Computed values

Formula  Symmetry  Method  Remark  Result
MoCrRuPt  Pmmm  r2SCAN  -  mean atomic volume 14 Å^3/atom
CdPdF6  R-3  r2SCAN  -  bulk modulus B 33 GPa
TaRh2Te6  C2/m  r2SCAN+rVV10  -  real dielectric function ε_1(633 nm) 3.7; dielectric loss factor ε″ at 633 nm wavelength 17
Ti4VTe8  R-3m  HSE06  -  calculated energy gap 0.0 eV
MgZn2WN4  I-42m  r2SCAN  -  energy separation ΔE to the next valence band 0.00 eV
Ta4AlGe  P4/mcc  r2SCAN  -  volume-normalised absorption cross-section of a small spherical particle in water over 400–700 nm 12 μm²/μm³; volume-normalised absorption cross-section of a small spherical particle in water over 700–1350 nm 4.9 μm²/μm³
SmTb(PO4)2  I-4m2  r2SCAN shifted to the HSE06 gap  4f levels left out  direct optical absorption onset E_onset at 1 μm⁻¹ 7.87 eV; calculated blueshift of the absorption onset from the bandgap 0.15 eV; direct optical absorption onset E_onset at 10 μm⁻¹ 8.11 eV; direct absorption coefficient at 589 nm 0.00 per μm; ideal solar cell efficiency for a 0.5 μm thick absorber with direct absorption only 0.0 %
Sc2CO  C2/c  r2SCAN  -  elastic constant C44 144 GPa; elastic constant C55 143 GPa; elastic constant C66 133 GPa; elastic constant C15 -3.0 GPa; elastic constant C25 0.9 GPa; elastic constant C35 -1.3 GPa